DFT results

With r2SCAN meta-GGA, we obtain for Ga4Rh5Ta [R-3m] a heat of formation of -0.7 eV atom⁻¹. Calculations on NaSb(PO4)2 [R-3] with r2SCAN+rVV10 yield a heat of formation of -2.1 eV atom⁻¹.